First-principles data

* W₂Ba₅O₁₁ [C2/m, #12], interstitial H atom (Hᵢ): the study of a defect (r2SCAN+rVV10, against HSE06's band edges) mid-gap defect formation energy in the most favourable chemical-potential limit 0.15 eV
* Pb₂CsCl₅ [Cmmm, #65], Tl dopant on a Pb site (TlPb): the study of a defect (r2SCAN+rVV10, against HSE06's band edges, with one trapped carrier's self-interaction removed) mid-gap defect formation energy in the most favourable chemical-potential limit -0.13 eV
* ThNa₂Te₃ [C2/c, #15], interstitial H atom (Hᵢ): the study of a defect (r2SCAN+rVV10, against HSE06's band edges) mid-gap defect formation energy in the most favourable chemical-potential limit 1.67 eV
* NaYTe2 [R-3m], Sb on Te's site: the study of a defect (r2SCAN+rVV10, against HSE06's band edges) mid-gap defect formation energy in the most favourable chemical-potential limit 0.81 eV
* Al3SiCN3 [P3m1], Be on Al's site: the study of a defect (r2SCAN, against HSE06's band edges) mid-gap defect formation energy in the most favourable chemical-potential limit 0.34 eV
* Pb₂CsF₅ [I4/mmm, #139], interstitial H atom (Hᵢ): the study of a defect (r2SCAN+rVV10, against HSE06's band edges) mid-gap defect formation energy in the most favourable chemical-potential limit 0.99 eV
* MgSb₂As₂ [P4₁2₁2, #92], interstitial H atom (Hᵢ): the study of a defect (r2SCAN, against HSE06's band edges) mid-gap defect formation energy in the most favourable chemical-potential limit 0.99 eV
* Bi₂Ba₄Te [I4̄2d, #122], interstitial H atom (Hᵢ): the study of a defect (r2SCAN+rVV10, against HSE06's band edges) mid-gap defect formation energy in the most favourable chemical-potential limit 0.78 eV